Simulation summary

When the transition state of the gas-phase protolysis MnCp2 + HBr → MnCpBr + CpH (sextet path) is calculated with ωB97X-D3(BJ), the breaking Mn–C bond length is 2.33 angstrom, the order of the breaking manganese-carbon bond from Mayer analysis is 1.16, the breaking H–Br bond length is 1.46 angstrom, the order of the breaking hydrogen-bromine bond from Mayer analysis is 0.83, the Mn-Br distance (forming bond) is 2.89 angstrom and the Mayer bond order of the developing manganese–bromine bond is 0.27.